Computed values

alpha-aluminum(III) oxide, Zn$_{Al}$ | DFT (r2SCAN) | Bader charge of the Zn atom (defect charge -1): 1.36 e
monoclinic ScAl$_7$N$_8$ in Cm, Zn$_{Sc}$, alloy with ordered site occupancies | DFT (r2SCAN) | Bader charge of the Zn atom (defect charge -1): 1.08 e
ZnF$_2$ surface with (110) orientation, top Zn atom (originally bonded to 5 F) carrying 1 CH3 (the surface has 1 F fewer), surface area of 1.65 nm² per cell | r2SCAN+rVV10 | Bader charge of the Zn atom: 1.12 e | total Bader charge of the ligands: -0.31 e | outward displacement of the Zn atom: 1.38 Å | length of the Zn atom's shortest bond to the surface: 2.05 Å | number of the Zn atom's remaining bonds to the surface: 3
bare (10-10) face of hexagonal wurtzite ZnO, top Zn atom (originally bonded to 3 O) carrying 2 OiPr (the surface has 2 H on its O atoms), surface area of 1.34 nm² per cell | r2SCAN+rVV10 | Bader charge of the Zn atom: 1.32 e | total Bader charge of the ligands: -1.28 e | outward displacement of the Zn atom: 0.39 Å | length of the Zn atom's shortest bond to the surface: 1.95 Å | number of the Zn atom's remaining bonds to the surface: 2